Calculated properties

amorphous-phase InGaZnO$_{4}$, O atom (bonded to 2 In, 1 Ga and 1 Zn; 3.03 Å from the defect) at interstitial H (charge -1; as a hydroxyl; nearest metals Ga at 2.2 Å, Zn at 2.3 Å, Ga at 2.7 Å, Ga at 2.7 Å and In at 3.0 Å) | DFT (r2SCAN) (remark: such values missed their lab check; a learned potential made the glass; metals trap two of the electrons, and in HSE06 such forms are almost never as stable as charge +1) | ¹⁷O C_Q: 1.80 MHz | EFG asymmetry parameter η: 0.71